Within LAK on r²SCAN geometries, a Zn atom (neighbours O at 1.91, 1.95, 2.01 and 2.12 Å; nearest metal Ga at 3.06 Å; 6.27 Å from the defect) at an O vacancy (charge +1; the missing O was bonded to 2 Ga and 1 Zn; nearest metals Ga at 1.1 Å, Zn at 2.1 Å, Ga at 2.8 Å, Ga at 3.0 Å and Ga at 3.2 Å) in InGaZnO₄ in the amorphous phase (remark: not checked against measurements; a learned potential made the glass; the isotropic part lacks core polarization; this form is never the stable one in HSE06) is found to have an a_iso(⁶⁷Zn) of 7.9 MHz, a zinc-67 principal hyperfine parameter A of smallest magnitude of 7.3 MHz, a principal value of A(⁶⁷Zn) with the second-largest magnitude of 7.5 MHz and a largest-magnitude principal value of the ⁶⁷Zn hyperfine tensor of 8.8 MHz.